Computed values

ωB97X-D3(BJ) gives the gas-phase proton-transfer reaction MoO$_2$Cl$_2$ + HBr → MoO$_2$BrCl + HCl a new Mo–Br bond length in the first product of 2.39 Å, a Mayer bond order (MBO) of the newly formed Mo–Br bond in the first product of 1.02, a Hirshfeld charge of Mo in the first product of 0.86 e, a length of the new hydrogen–chlorine bond in the second reaction product of 1.28 Å and a H–Cl Mayer bond order in the second product (new bond) of 0.99.